Calculated properties

PBEsol on rescaled r²SCAN geometries gives an isolated [111] nanowire with a diameter of 0.43 nm, made of HfN in Fm3̄m (10 atoms/cell, cell formula Hf₅N₅) (remark: this method missed its lab check on elements' work functions; counted from a Fermi level inside its gap) a work function Φ of 3.13 eV.
r²SCAN+rVV10 predicts that one Cr atom on free-standing pristine graphene, at 2% biaxial tension (where it lands, in a periodic sheet of 72 atoms) has a Φ (atom side) of 4.11 eV.
RPBE on rescaled r²SCAN geometries predicts that a free-standing 1.25 nm diameter [0001] nanowire of Pd2Al3 in P-3m1 (40 atoms per repeat, as Al24Pd16) (remark: this method missed its lab check on elements' work functions) has a work function Φ of 4.42 eV.
RPBE on rescaled r²SCAN geometries gives an isolated [100] nanowire with a diameter of 1.32 nm, made of ScAl in Pm3̄m (24 atoms/cell, cell formula Al₁₂Sc₁₂) (remark: this method missed its lab check on elements' work functions) a work function Φ of 3.46 eV.
r²SCAN on rescaled PBEsol geometries predicts that a freestanding 1.84-nm-thick (110)-oriented thin film of Ni in Fm3̄m (15-layer slab) (remark: this method missed its lab check on elements' work functions) has a work function Φ of 4.28 eV.
PBEsol on rescaled r²SCAN geometries gives a freestanding 1.21-nm-thick (110)-oriented thin film of Rh in Fm3̄m (9 layers of atoms, upper face decorated with ordered hydrogen adatoms at an areal density of 9.8 nm⁻²) (remark: this method missed its lab check on elements' work functions) a WF (avg. of top and bottom faces) of 5.16 eV.
rev-vdW-DF2 gives an adlayer of CO on Al/Cu-terminated θ-CuAl₂(101) (lateral cell area: 1.41 nm²) (remark: the surface itself rearranges; at best metastable in rev-vdW-DF2; a forced packing, past saturation) a work function of the adsorbate-covered surface at 17.1 per nm² of 5.21 eV and an average Bader charge per adsorbate at a coverage of 17.1 nm⁻² of -1.01 e.
r²SCAN+rVV10 predicts that ZrN (100) surface, bare before adsorption, with 14.3 × 10¹⁴ O atoms/cm² adsorbed (A = 0.84 nm² per surface cell) (remark: a rebuilt layer, which a real surface needn't reach; the slab may be too thin) has a Φ of 5.84 eV and a work function change relative to the unmodified surface of 3.55 eV.
r²SCAN+rVV10 predicts that initially bare Au(111), after adsorbing 3.4 F per nm² (0.87 nm² cell) (remark: this method missed its lab check on level shifts) has a Φ of 6.21 eV and a work function change relative to the unmodified surface of 0.94 eV.
r²SCAN+rVV10 gives Cl-covered Ru(101̄0) at a coverage of 8.7 Cl atoms/nm², starting from the clean surface (A = 0.92 nm² per surface cell) (remark: r2SCAN+rVV10's magnetism here may be an artefact; this method missed its lab check on level shifts) a Φ of 4.86 eV and a work function change relative to the unmodified surface of 0.00 eV.
r²SCAN predicts that a freestanding 1.11-nm-thick (001)-oriented thin film of Al₃Hf in I4/mmm (D022-ordered, 5-monolayer slab, Al termination at both surfaces) (remark: this method missed its lab check on elements' work functions) has a work function Φ of 4.29 eV.
PBEsol on rescaled r²SCAN geometries predicts that an isolated [110] nanowire with a diameter of 0.6 nm, made of TaC in Fm3̄m (8 atoms/cell, cell formula Ta₄C₄) (remark: this method missed its lab check on elements' work functions; counted from a Fermi level inside its gap) has a work function Φ of 3.97 eV.